First-principles data

CaPb$_{3}$Br$_{8}$ in Pm$\bar{3}$m, no. 221 / HSE06 / theoretical band gap 3.56 eV
Cs2RbKBr4 in R-3m / G0W0 with spin-orbit coupling / theoretical band gap 7.16 eV
SrThN2 in R-3m / DD-r²SCANH with spin-orbit coupling / theoretical band gap 1.80 eV
Pd$_{2}$PtCd in P4/mmm, no. 123 / r²SCAN / theoretical band gap 0.00 eV
BaPdS$_{2}$ in Cmcm, no. 63 / r²SCAN / theoretical band gap 0.43 eV
LiTbCr$_{2}$O$_{8}$ in P$\bar{4}$n2, no. 118 / DD-r²SCANH (remark: 4f levels left out) / theoretical band gap 5.27 eV
K$_{2}$SiP$_{2}$ in Ibam, no. 72 / HSE06 / theoretical band gap 1.98 eV
ThCoP in I4$_{1}$md, no. 109 / GGA-PBE / theoretical band gap 0.00 eV